Calculated properties

When 2H-lead iodide (space group P-3m1) is calculated with DFT (r2SCAN), the magnetic moment per atom is 0.00 μB/atom.
We ran HSEsol on BaGeTeO6 (space group P312) and found that its magnetic moment per atom is 0.00 μB/atom.
When NbI3Br (space group P2_1/c) is calculated with r²SCAN+rVV10, the magnetic moment per atom is 0.00 μB/atom.
We ran DFT (PBE) on YMnNi2Al2 (space group P6/mmm) and found that its magnetic moment per atom is 0.46 μB/atom.
When K2BaTa2O7 (space group I4/mmm) is calculated with DFT (r2SCAN), the magnetic moment per atom is 0.00 μB/atom.
When Cs2ZrSb2 (space group Ibam) is calculated with DFT (r2SCAN), the magnetic moment per atom is 0.00 μB/atom.
We ran DFT (r2SCAN) on Na3FeO2 (space group Fmmm) and found that its magnetic moment per atom is 0.00 μB/atom.
We ran r²SCAN+U on CoS2O7 (space group C2) (remark: the magnetic order is undecided) and found that its magnetic moment per atom is 0.30 μB/atom.
We ran DFT (r2SCAN) on TlLaF6 (space group P2_1/m) and found that its magnetic moment per atom is 0.00 μB/atom.
We ran r²SCAN+U+rVV10 on Li13Cr5O18 (space group Fddd) (remark: the magnetic order is undecided) and found that its magnetic moment per atom is 0.14 μB/atom.
We ran r²SCAN+D4 on Hg4O2BrF (space group C2) and found that its magnetic moment per atom is 0.00 μB/atom.
We ran DFT (r2SCAN) on FeMo(SO4)3 (space group P2_1/c) (remark: the magnetic order is undecided) and found that its magnetic moment per atom is 0.12 μB/atom.
When Li2NiAlO4 (space group Imma) is calculated with DFT (r2SCAN), the magnetic moment per atom is 0.17 μB/atom.
When potassium disulfide (space group P6_3/mmc) is calculated with HSEsol, the magnetic moment per atom is 0.00 μB/atom.
When K2FeP2 (space group Ibam) is calculated with DFT (r2SCAN), the magnetic moment per atom is 0.00 μB/atom.
When PbMnI4 (space group P2/m) is calculated with r²SCAN+rVV10, the magnetic moment per atom is 0.00 μB/atom.